First-principles data

Compound & Symmetry & Functional & Remark & Result \\
\hline
SnMg$_2$Br$_6$ & #12 & PBE+D3(BJ) & - & mean electron effective mass 2.84 electron masses \\
Pd$_2$GeSi & #4 & PBEsol & without LO-TO splitting & highest zone-center phonon frequency 330 cm⁻¹ \\